Computed values

| crystal | space group | system | method | magnetic moment of Re (on the site nearest the fault plane) [μB] | magnetic moment of Re (far from the fault) [μB] |
|---|---|---|---|---|---|
| Au | Fm-3m | Re_Au at the unstable stacking fault along the 1/6[11-2] slip path on (111) | DFT (r2SCAN) | 2.24 | 2.06 |